| formula | space group | system | functional | remark | result |
|---|---|---|---|---|---|
| wz-CoO(0001) with 5.7 bridging OH nm⁻², as a model of the native oxide on cobalt | - | reaction HfCl4 → HfCl3* + Cl* at a full inhibitor layer of aniline (bound by aniline + OH* → C6H6N* + H2O; 3.6 per nm²), less one molecule per cell,, 1.40 nm² cell, gas at 10 Pa | transition-state theory on rev-vdW-DF2//r2SCAN+rVV10 | not checked against measurements; this method nearly closes the oxide's gap; with estimated vibrations | common logarithm of the forward reaction rate coefficient (per second, from the adsorbed state) at 250 °C 11.3 |
| a-SiO$_{2}$ | - | one Cl2 molecule, at one cell's lowest site, centred 3.09 Å from the nearest atom of the undisturbed glass, closest contact Cl to O 3.11 Å | PBE0-D3(BJ) on r2SCAN+rVV10 geometries | not checked against measurements; a learned potential made the glass | incorporation energy relative to the isolated gas species (negative if bound) -0.59 eV |
| one zinc atom incorporated on the nickel sublattice of NiSi at 1.6 Å below the Ni/Si-terminated (010) face | - | axes b < a < c | rev-vdW-DF2 | metastable, as a structure with a displaced host atom lies lower | height of Zn relative to the top atomic plane of the clean surface -1.48 Å; shift of Zn from its lattice site 0.19 Å; shortest Zn–Si distance 2.42 Å; shortest Zn–Ni distance 2.51 Å; net charge on zinc (Bader partitioning) 0.06 e; maximal displacement magnitude among host atoms 0.35 Å |
| Pca2₁ HfO$_{2}$ with 12.5% Y on cation sites and 6.25% F on anion sites | - | stress-free, one quasi-random Hf28Y4O60F4 cell, uniform polarization reversal through the tetragonal structure | DFT-LDA | not checked against measurements | ferroelectric switching barrier 75.0 meV per formula unit; energy difference between the reversed and initial states at fixed dopant positions 28.3 meV per formula unit; half of the polarisation reversal 2P_s along the c-axis 50.2 μC/cm2 |
| Y/Nb co-substituted Pca2₁ HfO$_{2}$ (Y on 6.25% of cation sites, Nb on 6.25% of cation sites) | - | stress-free, one quasi-random Hf28Y2Nb2O64 cell, single domain, axis 1 the long one and 3 along the polarization as counted from fluorite | DFT (PBEsol) | not checked against measurements | piezoelectric stress coefficient e$_{33}$ -1.38 C m⁻²; piezoelectric stress coefficient e$_{31}$ -1.67 C m⁻²; piezoelectric stress coefficient e$_{32}$ -1.46 C m⁻²; piezoelectric stress coefficient e$_{15}$ -0.24 C m⁻²; piezoelectric stress coefficient e$_{24}$ 0.73 C m⁻² |
| amorphous In-Ga-Zn-O (In:Ga:Zn = 4:1:1) | - | In atom (bonded to 7 O at 2.17 to 2.63 Å), defect-free, quenched sample 4 | r2SCAN meta-GGA | such values missed their lab check, which had only other elements; a learned potential made the glass; the sign means little, as η is near 1 | ¹¹⁵In C_Q 157 MHz; electric field gradient asymmetry parameter 0.98 |
| anatase TiO2 with 1 V for Ti and 1 N for O in 8 formula units | - | lowest arrangement found, stress-free | r2SCAN+rVV10 | this method missed its lab check; these methods wrongly put other TiO2 phases below rutile | energy relative to rutile 3.9 meV per formula unit |
| magnesium oxide | Fm$\bar{3}$m | F substituting for O (F$_\text{O}$), charge +1, atom: O with 6 Mg at 2.08 to 2.14 Å, 2.9 Å from the defect | PBEsol ΔSCF on r2SCAN geometries | such values missed their lab check | O 1s core-level binding energy shift from the defect-free crystal 0.47 eV |